Calculated properties

## Bi3PTe2 (space group C2/c, No. 15)
r²SCAN+rVV10 results
ρ: 8.39 g/cm3
ΔE vs. competing phases: 165 meV atom⁻¹
cohesive energy Ec: 2.69 eV atom⁻¹
density of states at the Fermi level: 0.46 per eV per atom

## LaZr4S8 (space group R-3m)
r2SCAN results
ρ: 4.00 g/cm3
ΔE vs. competing phases: 21 meV atom⁻¹
cohesive energy Ec: 5.83 eV atom⁻¹
density of states at the Fermi level: 0.30 per eV per atom

## Ga8SiO14 (space group Pmc21)
r2SCAN results
ρ: 4.66 g/cm3
ΔE vs. competing phases: 91 meV atom⁻¹
cohesive energy Ec: 5.04 eV atom⁻¹

## calcite-type GaBO3 (space group R-3c)
Boltzmann equation in r²SCAN results
off-diagonal share of the lattice thermal conductivity at 300 K from r2SCAN Boltzmann transport: 2.00 %
κph anisotropy ratio (max/min, 300 K, r2SCAN-BTE): 1.04
smallest eigenvalue of the κL tensor at 300 K (r2SCAN-BTE): 16.88 W/(m K)
average phonon linewidth-to-frequency ratio at 300 K from the Boltzmann transport equation with r2SCAN: 1.10 %
r²SCAN-calculated mean κph at 300 K: 17.08 W/(m K)

## YHg2Te (space group Cmcm, No. 63)
r²SCAN+rVV10 results
net magnetic moment μ: 0.00 μB per atom

## Mn3Fe5 (space group Cmmm)
r2SCAN results
incompressibility: 121 GPa

## DyAgTe2 (space group P-42_1m, No. 113)
HSE06 results
remark: 4f levels left out
computed energy band gap: 1.44 eV

## GeSiO4 (space group I-4, No. 82)
r2SCAN results
formation energy: -2.37 eV atom⁻¹

## HgP2 (space group P-3m1, No. 164)
r²SCAN+D4 results
ρ: 6.29 g/cm3
ΔE vs. competing phases: 41 meV atom⁻¹

## Bi4Te3S3 (space group Cm, No. 8), (100) facet
r²SCAN+rVV10 results
surface energy σ: 0.15 J/m²

## PdTeI (space group P4_2/mmc, No. 131)
r²SCAN+rVV10 results
incompressibility: 32 GPa

## YZrF7 (space group P21)
DD-RSH-CAM with spin-orbit coupling results
computed lowest direct band-to-band transition energy minus band gap in DD-RSH-CAM: 0.02 eV